Computed values

Sc3MnFe8 (space group R3m) by r2SCAN meta-GGA -> principal component of the electric field gradient at the manganese site -0.10 ×10²¹ V/m², η_Q(Mn) 0.00, magnitude of the Mn quadrupole coupling constant 0.781 MHz, highest nuclear quadrupole resonance frequency of manganese 0.234 MHz
CaScAsO (space group Pmma, orthorhombic) by r2SCAN meta-GGA -> ∂E_g/∂p -24.8 meV/GPa, computed volumetric deformation potential of the energy gap 1.71 eV, computed derivative of the smallest direct gap with respect to ln V 1.37 eV, B 69.2 GPa
C12H16N2NiO8 (space group P-1, triclinic) by r2SCAN+rVV10 -> magnetic moment per atom 0.05 μ_B/atom
Ba8IrPt3 (space group R-3m, rhombohedral) by r2SCAN+rVV10 -> CIELAB lightness L* 65, CIELAB a* -9, b* value 10, CIELAB chroma C* 14
Rb2CeF6 (space group Immm, orthorhombic) by r2SCAN meta-GGA -> Ce–F nearest-neighbor distance 2.20 Å, Rb–F nearest-neighbor distance 2.80 Å
Bi2ZnSnO6 (space group P2_1/c, monoclinic) by r2SCAN meta-GGA -> number of electrons in occupied 5s states per Sn atom 0.6, tin 5s band centre (filled states only, valence band top at zero) -6.81 eV, number of electrons in occupied 5p states per Sn atom 0.9, tin 5p band centre (filled states only, valence band top at zero) -4.40 eV, number of electrons in occupied 2p states per O atom 5.1, oxygen 2p band centre (filled states only, valence band top at zero) -2.71 eV
Pd4GaAs (space group Pnma, orthorhombic) by r2SCAN meta-GGA -> Pd 4d partial density of states at the Fermi level per eV per Pd atom 0.14, Ga 4s partial density of states at the Fermi level per eV per Ga atom 0.052, Ga 4p partial density of states at the Fermi level per eV per Ga atom 0.21, As 4s partial density of states at the Fermi level per eV per As atom 0.054, As 4p partial density of states at the Fermi level per eV per As atom 0.29
CaIrPtGe2 (space group P4/nmm, tetragonal), iridium-193 Mössbauer spectra by r2SCAN meta-GGA -> Ir isomer shift relative to Ir metal -0.55 mm/s